First-principles data

We ran hybrid DFT (HSE06) on an Al2GaPSb2(100) slab in Imm2 (8.4 Å film) and found that its calculated minimum direct band gap is 1.808 eV.